Calculated properties

With DD-RSH-CAM with spin-orbit coupling, we obtain for La2PbTe4 (I-42d, #122) a calculated band gap of 1.28 eV. Calculations on Ag16Al7B8BiO32 (I-4, #82) with HSE06 hybrid DFT yield a calculated band gap of 1.52 eV.